When Hf(NO3)4 adsorbed on a full inhibitor layer of acetic acid (bound by AcOH + OH* → C2H3O2* + H2O; 3.4 per nm²) on non-crystalline SiO₂ with 4.1 surface OH groups per square nanometer (1.45 nm² cell) is calculated with rev-vdW-DF2//r²SCAN+rVV10 (remark: not checked against measurements; one patch of a glass that a learned potential made; the slab has a lower form), the molecular adsorption energy (negative if bound) is -1.26 eV. When a pair of neutral Ar and Sn atoms in vacuum (lowest electronic state found, spin-unrestricted) is calculated with scalar-relativistic r²SCAN, the expectation value of S² (2 Å apart) is 2.01, the expectation value of S² (2.2 Å apart) is 2.01, the expectation value of S² (2.4 Å apart) is 2.01, the expectation value of S² (2.6 Å apart) is 2.01, the expectation value of S² (2.8 Å apart) is 2.01 and the expectation value of S² (3 Å apart) is 2.01. When a Pca2_1 HfO₂(001) ferroelectric capacitor with Si-terminated WSi₂(001) electrodes under short-circuit boundary conditions (8 cation planes thick, tetragonal WSi2 strained to fit the film, abrupt single-domain model, polarization counted from cubic fluorite) is calculated with LDA on r²SCAN+rVV10 geometries (remark: the same calculation in r2SCAN+rVV10 missed its lab check; includes any change in the interface's bonding), the change in the electron barrier on polarization switching (pointing away from the electrode minus toward it) is -0.60 eV. We ran r²SCAN + SOC + Boltzmann transport with a constant mean free path on InMgLi₂ [Fm3̄m] (r2SCAN structure) (remark: not checked against measurements) and found that its transverse orbital magnetoresistance Δρ/ρ (averaged over three axes, with field times mean free path at 100 T nm) is 0.66 %, its transverse orbital magnetoresistance Δρ/ρ (averaged over three axes, with field times mean free path at 1000 T nm) is 27 %, its longitudinal orbital magnetoresistance Δρ/ρ (averaged over three axes, with field times mean free path at 100 T nm) is 0.36 % and its longitudinal orbital magnetoresistance Δρ/ρ (averaged over three axes, with field times mean free path at 1000 T nm) is 15 %. We ran rev-vdW-DF2 on Al(CH₃)₃I on the Al-terminated (110) surface of Al₃Ta and found that its net Bader charge on the adsorbate is -0.80 e, its work function change on adsorption (one adsorbate per 1.4 nm²) is 0.57 eV and its highest harmonic wavenumber of the adsorbate is 3026 cm-1. We ran r²SCAN+rVV10 on a free-standing (100) film of 6 cation layers cut from polar orthorhombic (Pca21) HfO2 (polar axis c, at +3% biaxial strain, bare) (remark: this method missed its lab check; it may have no barrier to the lower form; only metastable) and found that its change from the bulk in the spacing between cation layers 1 and 2 (counted from the surface, mean of both faces) is 6.4 %, its change from the bulk in the spacing between cation layers 2 and 3 (counted from the surface, mean of both faces) is 0.7 % and its change from the bulk in the spacing between cation layers 3 and 4 (counted from the surface, mean of both faces) is 1.5 %. When an O atom (bonded to 3 In at 2.08 to 2.19 Å) in amorphous In-Zn oxide (In:Zn = 5:1) (defect-free, quenched sample 2) is calculated with r²SCAN with semicore states (remark: such values missed their lab check; a learned potential made the glass), the quadrupole coupling C_Q of ¹⁷O is 4.15 MHz. We ran DFT (r2SCAN) on Rh₃La [R3̄m] and found that its lattice constant a (hexagonal axes) is 5.318 Å and its lattice constant c (hexagonal axes) is 26.582 Å.